DFT results

PET-OMAD-S (machine-learned potential) gives ordered Cd₀.₂₅Zn₀.₇₅Se₀.₂₅S₀.₅Te₀.₂₅ (space group Cm) a bulk modulus of 58 GPa.
PET-OMat-S (machine-learned potential) predicts that Al₆AgLa (space group P4/mmm) has a bulk modulus of 69 GPa.
PBEsol predicts that GaTlNa₂Se₆ (space group Cm) has a bulk modulus of 20 GPa.
PBEsol predicts that Ru₄NbY₃ (space group P4/mmm) has a bulk modulus of 150 GPa.